Simulation summary

Calculations on Ba2BC2 (I4/mmm) with DFT-PBE yield a volume of 21.3 Å3/atom.

With hybrid DFT (HSE06), we obtain for K2WBr6 (I4/m) a calculated band gap of 1.27 eV.